[DFT (r2SCAN)] Nb3Si2 (space group P4/mbm): B0 = 203 GPa